Simulation summary

formula & symmetry & system & theory & remark & result \\
\hline
NbSi3C4 & P3m1 & P substituting for C (site 2 of 4), 1 in 16 & r²SCAN & - & lattice parameter a 3.136 Å; cell parameter along the c axis 10.92 Å; average of the 4 shortest interatomic distances from the doping site 2.330 Å; relative change in volume per atom 2.460 % \\
ScNi2 & Fd-3m & neutral Ni vacancy, 24-atom cell & PBEsol & - & DOS within ~0.4 eV of E$_F$ 0.808 states/eV per atom \\
cubic Laves phase SrPd$_2$ & Fd$\bar{3}$m, cubic & Co$_{\mathrm{Pd}}$ defect, 1/16 substitution & PBEsol & - & lattice parameter a 7.749 Å; average of the 6 shortest interatomic distances from the doping site 2.637 Å; relative change in volume per atom -1.258 % \\
Al5P2As3 & I-4m2 & (100) surface, 4.0 Å film & PBEsol & - & EA 3.73 eV \\
VGeO4 & Cmmm & - & PBEsol & - & DOS within ~0.2 eV of E$_F$ 0.504 states/eV per atom; spin polarization ratio near the Fermi energy 92.90 %; maximum atom-resolved spin moment 0.906 Bohr magnetons \\
Ga3AsSb2 & P3m1 & neutral As vacancy, under +3% of biaxial strain in the (0001) plane ({111} on the underlying cubic axes), 24-atom cell & LDA & doubtful & DOS within ~0.4 eV of E$_F$ 0.170 states/eV per atom \\
CuPt-ordered Ga$_{0.5}$Al$_{0.5}$As & - & (11$\bar{2}$0) face, slab thickness = 4.0 Å & BLYP & - & theoretical band-gap energy 1.84 eV \\
Li$_2$TaNbO$_6$ & R3, rhombohedral & - & HSE06@PBE & - & theoretical band-gap energy 5.47 eV \\